Calculated properties

compound & system & theory & remark & transition-state energy relative to that on the clean surface, both referenced to the gas phase [eV] \\
\hline
H2* → 2 H* on O-precovered Ru(0001) (11.8 O/nm²) & slab cell with a surface area of 1.02 nm² & RPBE//rev-vdW-DF2 & it binds differently on the clean surface & 0.74 \\